PBEsol run on cubic Mo (molybdenum) (No. 229), Au substituting for Mo at a ⟨100⟩ edge dislocation, Burgers vector b = ⟨100⟩, ξ = ⟨011⟩, glide on (011), linear defect density of 1 per 8.9 Å finished: distance from Au to its nearest atom (in the bulk) = 2.78 Å, Löwdin charge of Au (in the bulk) = 0.58 e
r2SCAN run on Au atom inserted into amorphous SiO2, for q = 0, averaged over cells with only the lowest-energy site of each counted (remark: this method missed its lab check; a learned potential made the glass) finished: distance from Au to its nearest atom = 3.16 Å